DFT results

With HSE06, we obtain for molybdenum diarsenide (#194) an energy of formation of -0.21 eV/atom.

With PBEsol, we obtain for SiC (P-4m2) an energy of formation of 0.52 eV/atom. Experimentally, SiC (phase not stated) has a formation enthalpy of -65.3 kJ/mol (298 K, marked uncertain).

With PET-OMat-S (machine-learned potential), we obtain for magnesium indium sulfide (#111) an energy of formation of -0.81 eV/atom.

With RPA@r2SCAN, we obtain for V2Co (#140) an energy of formation of -0.05 eV/atom.

Calculations on CsKZnSiTe4 (I222) with r2SCAN yield an energy of formation of -0.74 eV/atom.

With PBEsol, we obtain for RuPtO4 (Cmmm) an energy of formation of -0.84 eV/atom.

With r2SCAN+D4, we obtain for Ba2Zn2OSe2F2 (#139) an energy of formation of -2.40 eV/atom.

With PET-MAD-S 1.6 (machine-learned potential), we obtain for CaLa2SiN (#123) an energy of formation of -0.95 eV/atom.